DFT results

We ran rev-vdW-DF2 on the reaction Ta(NH2)Cp(CO)* → TaCp(CO)* + NH2* on N-terminated ε-TaN(10-11) and found that its breaking Ta-N bond distance at the TS is 2.86 Å, its TS imaginary mode frequency with a frozen slab (absolute value) is 135 cm^-1, its net charge on the adsorbate at the saddle point (Bader partitioning) is -0.64 e and its zero-point energy correction to the forward activation energy is -0.06 eV.